crystal  symmetry  functional  formation energy from the elements [eV atom⁻¹]
monoclinic InGaAs2  Cm, #8  DFT (PBEsol)  -0.24
orthorhombic Ag3Pd3AuSb  Pmmm, #47  PET-OMAD-S (machine-learned potential)  -0.19
tetragonal Ca2AgGe  P4/mmm, #123  PBE+D3  -0.54
rhombohedral scandium orthoaluminate (ScAlO3)  R3c, #161  r2SCAN+D3(BJ)-ATM  -3.58